DFT results

TiF4 + SiH2Cl2 → TiHF3 + SiHCl2F TS (ligand exchange, gas phase), singlet path
functional: ωB97X-D3(BJ)
breaking Ti–F bond length: 2.11 Å
Mayer bond order of the breaking Ti–F bond: 0.31
breaking Si–H bond length: 1.61 Å
Mayer bond order of the breaking Si–H bond: 0.54
d(Ti–H) of the forming bond: 1.86 Å
Mayer bond order (MBO) of the Ti–H bond being formed: 0.40

reactant complex (RC) for the ligand-exchange reaction IrF6 + TiCl4 → IrClF5 + TiCl3F in the gas phase, quartet
functional: ωB97X-D3(BJ)
d(Ti–F) for the bond formed by the reaction: 1.98 Å
bond order (Mayer) of the Ti–F bond formed on going from reactants to products: 0.45

gas-phase insertion pathway from TiF4 + SiF2 to Ti(SiF3)F3
functional: ωB97X-D3(BJ)
internuclear separation of the reacting Ti–F bond in the first reactant: 1.74 Å
first-reactant Mayer bond order for the Ti–F bond that undergoes reaction: 0.98
net charge on the Ti atom in reactant 1 by Hirshfeld partitioning: 0.84 e

gaseous TiFCl3⁻, doublet, anion of: trichlorofluorotitanium
functional: ωB97X-D3(BJ)
d(Ti–F): 1.805 Å
distance from central Ti to ligand Cl: 2.302 Å
smallest angle subtended at titanium by two bonded chlorine atoms: 107 deg
largest ∠Cl–Ti–Cl: 110 deg
smallest Cl–Ti–F bond angle: 104 deg
largest angle subtended at Ti by Cl and F: 117 deg

the transition state of the gas-phase protolysis TiF4 + HCOOH → Ti(HCOO)F3 + HF, singlet path
functional: ωB97X-D3(BJ)
breaking Ti–F bond length: 2.30 Å
Mayer bond order of the breaking Ti–F bond: 0.28
breaking H–O bond length: 1.73 Å
Mayer bond order of the breaking H–O bond: 0.07
d(Ti–O) of the forming bond: 1.98 Å
Mayer bond order (MBO) of the Ti–O bond being formed: 0.89

gaseous TiF3⁻, singlet, anion of: titanium trifluoride
functional: ωB97X-D3(BJ)
distance from central Ti to ligand F: 1.855 Å
smallest angle subtended at titanium by two bonded fluorine atoms: 117 deg
largest ∠F–Ti–F: 121 deg

gaseous TiF(NMe2), name: (dimethylamido)fluorotitanium
functional: ωB97X-D3(BJ)
d(Ti–F): 1.822 Å
d(Ti–N): 1.893 Å
bond angle ∠(F–Ti–N): 135 deg

gaseous TiF3(OH)⁻, doublet, anion of: trifluoro(hydroxo)titanium
functional: ωB97X-D3(BJ)
distance from central Ti to ligand F: 1.877 Å
d(Ti–O): 1.910 Å
smallest angle subtended at titanium by two bonded fluorine atoms: 106 deg
largest ∠F–Ti–F: 119 deg
smallest F–Ti–O bond angle: 104 deg
largest angle subtended at Ti by F and O: 119 deg